DFT results

| formula | space group | system | method | remark | result |
|---|---|---|---|---|---|
| Si | - | pair made of oxygen in an interstitial position and oxygen in an interstitial position, charge 0 | r2SCAN meta-GGA | such values missed their lab check; one k-point can split like atoms by about 0.3 eV; the frozen core may make Si's shifts 10 to 20% too large | initial-state Si 2p BE shift vs. pristine bulk (one atom, 1.0 Å from defect center) 0.45 eV; initial-state Si 2p BE shift vs. pristine bulk (one atom, 2.1 Å from defect center) 0.33 eV; Si 2p BE(defective) − BE(pristine), initial state only, 2-atom mean for the lower-valued of 2 kinds of site at 2.9 Å from the defect centre -0.29 eV; Si 2p BE(defective) − BE(pristine), initial state only, single atom, higher-valued of 2 kinds of site at 2.9 Å from the defect centre 0.36 eV; initial-state Si 2p BE shift vs. pristine bulk (one atom, 3.3 Å from defect center) -0.08 eV; initial-state Si 2p BE shift vs. pristine bulk (one atom, 3.7 Å from defect center) -0.24 eV |
| 4H-SiC | P63mc | Ru on Si's site, 4H polytype, charge 0, on the Si site with 4 C at 1.89 to 1.90 Å, atom: C with 3 Si at 1.88 Å and 1 Ru at 1.98 Å, 2.0 Å from the defect | r2SCAN meta-GGA | - | ground-state q_Bader(C) -2.21 e; Bader charge difference Δq of C (defective minus pristine crystal) 0.52 e |
| amorphous phase of In-Ga-Zn-O with 1:1:2 cation stoichiometry | - | Ga atom (with a share of the trapped electrons; neighbours O at 1.88, 1.90 and 1.91 Å; nearest metal Zn at 2.68 Å; 1.43 Å from the defect) at an O vacancy (charge 0; the missing O was bonded to 1 Ga and 3 Zn; nearest metals Ga at 1.4 Å, Zn at 1.7 Å, Zn at 2.0 Å, Zn at 2.2 Å and In at 2.9 Å) | r2SCAN meta-GGA | not checked against measurements; a learned potential made the glass; with the core hole its sign may differ | Ga 1s binding energy shift without final-state effects, relative to the Ga average in the defect-free film 0.11 eV; change in the atom's initial-state Ga 1s binding energy on introducing the defect 0.16 eV |
| the gas-phase reaction BEt3 → BHEt2 + C2H4 | - | - | transition-state theory on CCSD(T)//ωB97M-V | not checked against measurements | log10 of the high-pressure-limit rate constant in s⁻¹ at 200 °C -3.5; log10 of the high-pressure-limit rate constant in s⁻¹ at 300 °C -0.6; log10 of the high-pressure-limit rate constant in s⁻¹ at 400 °C 1.4 |